Simulation summary

Task: estimate the r²SCAN result for Sc3RhIn2AlGe2 (Amm2, #38).
Answer: single-crystal elastic constant C11 171 GPa, single-crystal elastic constant C12 70.0 GPa, single-crystal elastic constant C13 68.4 GPa, single-crystal elastic constant C22 182 GPa, single-crystal elastic constant C23 60.0 GPa and single-crystal elastic constant C33 171 GPa

Q: What does r²SCAN give for Y2MgNi4Sn3 (P-4m2, #115)?
A: The electronic density of states N(EF) with SO coupling is 0.63 per eV per atom.